| Compound | Space group | Case | Method | Result |
|---|---|---|---|---|
| TlYS2 | R-3m | (11-20) surface, 7.9 Å film | WC | valence band maximum below the vacuum level 4.8 eV |
| Ga3PAs2 | P3m1, No. 156 | neutral P vacancy (VP) (site 2 of 2), 36-atom cell, from the pure elements | DFT-LDA | E_form 3.3 eV |